[rev-vdW-DF2] Ru(cymene)(chd) adsorbed on Ru(0001) precovered with 5.7 CO per nm², 1.59 nm² cell, chd: 1,3-cyclohexadiene, cymene: p-cymene (remark: this method missed its lab check on clean surfaces): chemisorption or physisorption energy (negative if bound) = -2.07 eV, ΔΔE_ads vs. clean surface (positive = weaker binding) = -0.23 eV